First-principles data

crystal, symmetry, method, theoretical band gap [eV]
LiTlTe2, "I-42d, no. 122", hybrid DFT (HSE06), 1.46
ScPd5Al4, P4/mmm, LDA (VWN), 0.00